First-principles data

r2SCAN ΔSCF on r2SCAN+rVV10 geometries gives an N atom (bonded to 2 C and Sn, and to Hf of the surface; one of 2 alike) of intact adsorbed Sn(NMe2)4 on hydroxylated monoclinic HfO2(-111), with 2.3 terminal OH and 2.3 bridging OH per nm² (coverage 0.76 per nm²) (remark: its lab check passed, but had no case like this; at best metastable, as a reacted form is lower) a N 1s binding energy (referenced to the vacuum level of the adsorbate-free surface, calibrated to one measured line) of 403.20 eV. HSE06 gives an In vacancy near the interface of Al2O3 on cation-terminated In0.5Ga0.5As(001) (3.3 Å into the In0.5Ga0.5As from interface 2, the lower cation-terminated (001) face of In0.5Ga0.5As against Al2O3, at a site bonded to 4 As) (remark: one site in one model; the defect moves or rebonds away from this site; includes a wider rearrangement of the stack; not converged with the cell's size; this method missed its lab check) an ε(+3/-1) − E_VBM, In0.5Ga0.5As of 0.20 eV, a trap depth below the In0.5Ga0.5As conduction band edge, +3/-1 transition of 0.32 eV, a thermodynamic charge-state transition energy (+3/-1) measured from the valence band top of amorphous Al2O3 of 2.11 eV and a conduction band minimum of amorphous Al2O3 minus the (+3/-1) charge transition level of 3.32 eV. r2SCAN+rVV10 gives V_O near the orthorhombic HfO2(100)/amorphous SiO2 interface (1.9 Å into the amorphous SiO2 from interface 1, total charge 0, reaction: Si-Si + H2 → Si-H + H-Si) (remark: one path at one site in one model; may include a change elsewhere in the stack; the products have a lower arrangement; not checked against measurements) an Ea,rev of 1.95 eV and an energy difference between final and initial states, E_f − Ei of 0.44 eV. rev-vdW-DF2 gives an adsorbed Ni atom on free-standing monolayer 2H-WSe2 under 2% biaxial compressive strain (remark: not checked against measurements) a formation energy of the neutral defect relative to bulk fcc Ni of 2.19 eV. PBE0-D3(BJ)/SMD//B3LYP-D4 gives the aqueous oxidation of the Si-Si bond of Si(AsH2)(SiH3)(OH)-SiH3 (a cluster model of silicon with arsenic) by H2O2 (3 further explicit waters, etchant at 1 mol/L, multistep oxidation) (remark: this method missed its lab check) an effective activation Gibbs energy at 25 °C (maximum rise above the lowest preceding minimum, reactants included) of 83.7 kJ mol⁻¹ and a log10 of the Eyring rate constant per bond (s⁻¹) at 25 °C and 1 M etchant of -1.9. r2SCAN with HSE06 band edges predicts that K_B in BN (space group F-43m) (remark: not converged with the cell's size; may be too deep; a charge may not be stable; the host's gap may be too narrow) has an ε(+1/0) − Ev of 1.91 eV and an Ec − ε(+1/0) of 3.88 eV. r2SCAN+rVV10 on rev-vdW-DF2 geometries predicts that an ordered monolayer of the alkyne C14H26 (R-C≡CH → RCC* + ½ H2, R = dodecyl) on bare Ni(111) (remark: not checked against measurements; a small difference, which magnifies errors) has a differential reaction energy per molecule from 3.85 to 4.81 molecules/nm² (negative = favorable) of -3.1 eV and a differential reaction energy per molecule from 4.81 to 5.50 molecules/nm² (negative = favorable) of -3.0 eV. binary-encounter-Bethe (BEB) theory on G0W0 levels//ωB97X-D3(BJ) gives gaseous NF3 (name: nitrogen trifluoride) (remark: not checked against measurements) a position of the maximum in the electron ionisation cross-section of 120 eV. r2SCAN+rVV10 predicts that As_Zn in ZnMgSe2 (space group P-4m2) (an ordered alloy) has a dNN(As–Se) at q = -1 of 2.59 Å and an off-center displacement of As (charge state -1) of 1.00 Å. r²SCAN gives an H atom (neighbours In at 1.85 Å (which has 4 O), In at 1.91 Å (4 O); nearest O at 2.48 and 2.73 Å; H at 2.15 Å) at an O vacancy holding two H (charge 0; as two H on metals; the missing O was bonded to 1 In and 2 Ga; nearest metals Ga at 2.0 Å, In at 2.1 Å, Ga at 2.5 Å, In at 3.0 Å and Ga at 3.4 Å) in amorphous In-Ga-Zn oxide (In:Ga:Zn = 2:3:1) (remark: such values missed their lab check, which had only other elements; a learned potential made the glass) a C_Q(²H) of 0.048 MHz and an asymmetry parameter η of the electric field gradient tensor of 0.61. ωB97M-V//r2SCAN+rVV10 gives the reaction GaCl3(CH3CN)* + 3 H* (on O) → Ga vacancy holding 3 H + GaCl3(CH3CN)(g) at a top Ga atom (originally bonded to 3 O) on β-Ga2O3 (010), clean surface (1.37 nm² cell) (remark: not checked against measurements; a state may be metastable; the surface is metastable, as it has a lower form) a ΔE_des of the etch product of 3.00 eV. r2SCAN-D4//ωB97X-D3(BJ) predicts that the gas-phase dissociative electron attachment e⁻ + BH(iPr)2 → BH(iPr)⁻ + iPr (remark: not checked against measurements; a ground state's spin is unsure) has a minimum energy thermochemically required for the reaction at 0 K of 3.61 eV. ωB97M-V//r2SCAN+rVV10 predicts that the ligand transfer Cl* + Hacac → acac* + HCl, which hands acac to a top La atom (originally bonded to 8 Cl) on (10-10) LaCl3 surface (1.96 nm² cell) (remark: not checked against measurements) has an adsorption energy of the reactant in the initial state, negative when bound of -1.48 eV, a ΔE (separated reactants → separated products) of -0.28 eV, an energy of the adsorbed product state with respect to the separated reactants of -0.56 eV and an E_des of the gaseous product of 0.27 eV. CCSD(T)//ωB97X-D3(BJ) gives the protonolysis reaction BBr2OCH3(g) + CH3OH(g) → BBr(OCH3)2(g) + HBr(g) (remark: the same calculation in ωB97M-V missed its lab check on activation energies; its basis overbinds saddles with such heavy atoms, so the barrier is probably too low) an activation enthalpy ΔH‡ at 298 K for the singlet pathway from isolated reactants of 5.5 kJ mol⁻¹. HISS gives vanadium substituting for Si in sinoite (Si2N2O) (net spin 1 μB at charge 0 and 2 μB at charge -1) (remark: such values missed their lab check) a vertical transition energy for radiative electron capture, initial charge state 0 of 2.97 eV, a vertical optical transition energy for electron ionization at q = -1 of 5.03 eV, a vertical transition energy for radiative hole capture, initial charge state -1 of 2.40 eV and an E_opt (vertical), hole photoionization to the valence band from charge 0 of 4.46 eV. LAK on r2SCAN geometries predicts that an O atom (bonded to 3 In at 2.04 to 2.15 Å) (the lower in coupling of 2 such) in amorphous InGaO_x (In/Ga = 3/1) (defect-free, quenched sample 6) (remark: such values missed their lab check; a learned potential made the glass; the sign means little, as η is near 1) has an electric quadrupole coupling constant C_Q of the O-17 nucleus of -4.43 MHz. LAK on r2SCAN geometries predicts that an O atom (bonded to 3 In and 1 Ga; 3.26 Å from the defect) at an O vacancy holding one H (charge -1; as H on metal; the missing O was bonded to 2 In and 2 Ga; nearest metals In at 1.8 Å, Ga at 2.0 Å, In at 2.1 Å, Ga at 2.5 Å and Ga at 3.7 Å) in amorphous InGaO_x (In/Ga = 1/2) (remark: such values missed their lab check; a learned potential made the glass; metals trap two of the electrons, and in HSE06 such forms are almost never as stable as charge +1) has an electric quadrupole coupling constant C_Q of the O-17 nucleus of 2.61 MHz. LAK on r2SCAN geometries gives Ga-site-doped GaSb (F-43m) with 2.7×10²⁰ Cd atoms per cm³ (1.56% of that sublattice) (periodic array of neutral dopants, at the undoped r2SCAN+rVV10 lattice, no spin-orbit coupling) (remark: not checked against measurements) a calculated forbidden energy gap of the dopant-free host of 0.761 eV. ωB97M-V//r2SCAN+rVV10 gives the ligand transfer F* + Al(CH3)3 → CH3* + AlF(CH3)2, which hands CH3 to a top Al atom (originally bonded to 2 O and 2 F) on fluorinated α-Al2O3(0001), with 10.2 F per nm² (1.37 nm² cell) (remark: r2SCAN+rVV10 missed its lab check on barriers; a higher saddle may lie on the way; a more strongly bound state lies off this path; the saddle may be that of another motion; the starting site has a lower form) an overall barrier including desorption (largest rise from any state to a later one) of 1.16 eV. rev-vdW-DF2 gives SiH3OC(CH3)(CHC(CH3)(O)) adsorbed on Ni/Si-terminated NiSi(010) (axes b < a < c) (remark: this method missed its lab check; a lower, chelated state may have been missed) a binding energy to the surface (negative if bound) of -3.08 eV and a formation energy relative to CH4(g), H2O(g), SiH4(g) and H2(g) of 2.06 eV. DLPNO-CCSD(T)/CBS//B3LYP-D4 plus ωB97M-V/SMD solvation gives B–N bond rupture of B(NH2)(OH)–NHB(NH2)2, a boron nitride cluster model, by water-solvated HF (3 further explicit waters, etchant at 1 mol/L, associative path) (remark: this method missed its lab check) a ΔGRC relative to isolated reactants (T = 25 °C) of 14.8 kJ mol⁻¹, an activation free energy from the separated reactants to the first transition state (B–F bond formation) at 25 °C of 41.6 kJ mol⁻¹, a Gibbs free energy of the first intermediate (adduct) relative to the separated reactants at 25 °C of -14.5 kJ mol⁻¹, a ΔG of the second intermediate vs. separated reactants (adduct, 25 °C) of 18.2 kJ mol⁻¹, a ΔG(INT3, adduct) vs. separated reactants at 25 °C of 3.6 kJ mol⁻¹ and a G_rel of the 4th TS (B–N bond-breaking step, 25 °C, separated reactants as reference) of 26.9 kJ mol⁻¹. r2SCAN with semicore states gives a Ga atom (bonded to 5 O at 1.86 to 1.99 Å) in amorphous In-Ga oxide (In:Ga = 2:1) (defect-free, quenched sample 4) (remark: such values missed their lab check; a learned potential made the glass) a quadrupole interaction constant C_Q of the ⁷¹Ga nucleus of 11.1 MHz. HSE06 ΔSCF on r2SCAN+rVV10 geometries predicts that an F atom (bonded to S; one of 5 alike) of intact adsorbed SF6 on hydroxylated monoclinic ZrO2(-111) surface (4.5 bridging OH/nm²) (coverage 0.75 per nm²) (remark: not checked against measurements; less sure, as electrons probably drifted into a level that the hole pulls down) has a F 1s XPS chemical shift referenced to the F atom bonded to S in the free SF6 molecule of -0.90 eV. rev-vdW-DF2 predicts that a bilayer of GaSe-type Ga2SSe (S-Ga-Ga-Se from the bottom) on GaS sliding from AbbA BccB to AbbA CaaC stacking (sites lettered from the bottom, anions in capitals, strained to a common lattice) (remark: not checked against measurements; sensitive to the choice of valence shells) has an interlayer binding energy (in AbbA BccB stacking) of 15.67 meV/Å², a sliding barrier (out of AbbA BccB stacking) of 14.46 meV per unit cell, a sliding barrier per area (out of AbbA BccB stacking) of 1.257 meV/Å², a sliding barrier (out of AbbA CaaC stacking) of 14.21 meV per unit cell and a peak interlayer shear stress (out of AbbA BccB stacking) of 300 MPa.